LuSc₇Te in P6̄ by SevenNet-0 (machine-learned potential) → transverse speed of sound in a polycrystal 1.732 km/s, elastic Debye temperature 199.6 K
YTh₃N₄ in Pm3̄m by DFT (PBEsol) → transverse speed of sound in a polycrystal 3.017 km/s, elastic Debye temperature 394.6 K
Ta₄Fe₄Bi₃Sb in P4̄3m by MACE-MPA-0 (machine-learned potential) → transverse speed of sound in a polycrystal 1.905 km/s, elastic Debye temperature 245.8 K
Si₇Ge in P4̄3m by GFN1-xTB (tight binding) → transverse speed of sound in a polycrystal 4.223 km/s, elastic Debye temperature 497.2 K
PdPt3Al3Ge in P1 by MACE-MPA-0 (machine-learned potential) → transverse speed of sound in a polycrystal 2.055 km/s, elastic Debye temperature 280.0 K
Cd₄Hg₂SeSTe₄ in C2 by PET-MAD-S 1.6 (machine-learned potential) → transverse speed of sound in a polycrystal 1.440 km/s, elastic Debye temperature 151.1 K
Na₆SO₅ in P3 by DFT (PBEsol) → transverse speed of sound in a polycrystal 2.400 km/s, elastic Debye temperature 334.0 K
Li₄H₄SeSO₁₀ in P1 by MACE-MPA-0 (machine-learned potential) → transverse speed of sound in a polycrystal 2.858 km/s, elastic Debye temperature 418.7 K
Ta₄AsP₃ in C2 by DFT (PBE) → transverse speed of sound in a polycrystal 3.217 km/s, elastic Debye temperature 419.5 K
Mg₃ZnSi₄N₈ in P1 by PET-OMAD-S (machine-learned potential) → transverse speed of sound in a polycrystal 5.403 km/s, elastic Debye temperature 814.2 K
ScInGa₂O₆ in Cm by MACE-MPA-0+D3(BJ) (machine-learned potential) → transverse speed of sound in a polycrystal 2.091 km/s, elastic Debye temperature 308.8 K
CrMo₅Si₂ in P4̄m2 by MACE-MPA-0 (machine-learned potential) → transverse speed of sound in a polycrystal 3.705 km/s, elastic Debye temperature 505.6 K